HSE06 on r2SCAN geometries predicts that a Ga atom (bonded to 4 O; 3.44 Å from the defect) at interstitial H (charge +1; as a hydroxyl; nearest metals Ga at 2.4 Å, In at 2.5 Å, In at 2.5 Å, Zn at 2.7 Å and Ga at 2.9 Å) in amorphous phase of In-Ga-Zn-O with 1:3:2 cation stoichiometry (remark: such values missed their lab check; a learned potential made the glass) has a ⁷¹Ga C_Q of -12.5 MHz. DFT (r2SCAN) gives a Ga atom (bonded to 4 O; 3.82 Å from the defect) at an O vacancy (charge 0; the missing O was bonded to 3 Ga; nearest metals Ga at 1.5 Å, Ga at 1.5 Å, Ga at 3.4 Å, Ga at 3.7 Å and Ga at 3.7 Å) in amorphous In-Ga oxide (In:Ga = 1:5) (remark: such values missed their lab check; a learned potential made the glass; includes a lasting rearrangement of the glass) a ⁷¹Ga C_Q of 23.1 MHz and an EFG tensor asymmetry of 0.77.